Task: estimate the r²SCAN ΔSCF on r²SCAN+rVV10 geometries result for a surface C atom (bonded to 3 H, and to B of the adsorbate; 1.2 Å above the adsorbate-free surface's top heavy atom) beside reacted BCl3 (split into CH3BCl2 (with CH3 from the slab, with no bond to the surface) and Cl (on Si)) on amorphous SiO2 with 4.1 Si-CH3 per nm² (coverage 0.69 per nm²) (remark: its lab check passed, but had no case like this; one small patch, and a learned potential made the glass; other products may be lower).
Answer: C 1s core-electron binding energy (CEBE) from the adsorbate-free substrate's vacuum level on a scale anchored to one measured line 289.47 eV